orthorhombic LaMg$_2$Pd (Cmcm) by r²SCAN → max. phonon frequency 253 cm^-1, DOS-weighted average phonon frequency ω$_{av}$ 146 cm^-1, Debye temperature from the mean phonon frequency 281 K, largest phonon band gap 54 cm^-1, zero-point energy 27.2 meV/atom, constant-volume specific heat (Cv, 298 K) 0.323 kJ/(kg K)
BaAg5 (P6/mmm) by r²SCAN → max. phonon frequency 180 cm^-1, DOS-weighted average phonon frequency ω$_{av}$ 91 cm^-1, Debye temperature from the mean phonon frequency 175 K, largest phonon band gap 0 cm^-1, zero-point energy 16.9 meV/atom, constant-volume specific heat (Cv, 298 K) 0.217 kJ/(kg K)
monoclinic Hf$_5$N$_6$Sc (C2/m) by r²SCAN → max. phonon frequency 539 cm^-1, DOS-weighted average phonon frequency ω$_{av}$ 329 cm^-1, Debye temperature from the mean phonon frequency 631 K, largest phonon band gap 197 cm^-1, zero-point energy 61.2 meV/atom, constant-volume specific heat (Cv, 298 K) 0.231 kJ/(kg K)
tetragonal Cu$_2$MgSnTe$_4$ (I$\bar{4}$2m) by r2SCAN+rVV10 → max. phonon frequency 281 cm^-1, highest LO phonon frequency at Γ 281 cm^-1, DOS-weighted average phonon frequency ω$_{av}$ 130 cm^-1, Debye temperature from the mean phonon frequency 249 K, largest phonon band gap 48 cm^-1, zero-point energy 24.2 meV/atom